formula; symmetry; case; method; remark; result; experiment
HfSn2S5Se; P3m1; neutral Hf-on-Sn antisite (next to 6 S), 36-atom cell, from the pure elements; MACE-MPA-0+D3(BJ) (machine-learned potential); -; formation energy E_f -3.15 eV; -
SnGe2SiO8; Pmmm; -; PBE; -; ΔHf -1.77 eV per atom; -
Mg₆S₂Se₃Te; P3m1; antimony-on-sulfur substitution (site 1 of 2), on 1 of 6 sublattice sites; PBEsol; doubtful: the moment doesn't fit the electron count, so bands are partly filled on this k-mesh; "total magnetic moment per cell 0.808 μB; largest single-site spin moment (m_max) 0.181 μB"; -
hexagonal close-packed Al(0001) surface; -; film thickness 11.7 Å; PBEsol; -; vacuum work function 4.18 eV; Al (phase not stated): work function = 4.2 eV (mean of literature values)